| formula | space group | functional | result |
|---|---|---|---|
| C₃₀H₂₂Co₂N₄O₁₀ | P1̄, #2 | r2SCAN+rVV10 | average Bader charge of N -1.33 e; average Bader charge of H 0.19 e; average Bader charge of Co 1.40 e; average Bader charge of C 0.36 e; average Bader charge of O -1.26 e |
| ordered Ba₀.₅Ca₀.₅ZnGa | P3̄m1, #164 | DFT (r2SCAN) | average Bader charge of Ba 1.23 e; average Bader charge of Ca 1.32 e; average Bader charge of Zn -0.49 e; average Bader charge of Ga -0.78 e |
| Al₁₀Cu₂La | Fmmm, #69 | DFT (r2SCAN) | average Bader charge of La 1.26 e; average Bader charge of Cu -1.31 e; average Bader charge of Al 0.14 e |
| Au₂RhSn₄ | C2/m, #12 | DFT (r2SCAN) | average Bader charge of Rh -0.76 e; average Bader charge of Au -0.84 e; average Bader charge of Sn 0.61 e |
| CdIO₆Y | P3̄1c, #163 | DFT (r2SCAN) | average Bader charge of Y 2.29 e; average Bader charge of Cd 1.44 e; average Bader charge of I 3.64 e; average Bader charge of O -1.23 e |
| BiO₁₀V₅ | C2/m, #12 | r2SCAN+U | average Bader charge of Bi 1.41 e; average Bader charge of V 2.11 e; average Bader charge of O -1.20 e |
| BaCl₆NaY | P3̄1c, #163 | r2SCAN+rVV10 | average Bader charge of Na 0.88 e; average Bader charge of Ba 1.65 e; average Bader charge of Y 2.19 e; average Bader charge of Cl -0.79 e |
| La₂Pd₄Sn₃ | Cmce, #64 | DFT (r2SCAN) | average Bader charge of La 1.50 e; average Bader charge of Pd -0.82 e; average Bader charge of Sn 0.09 e |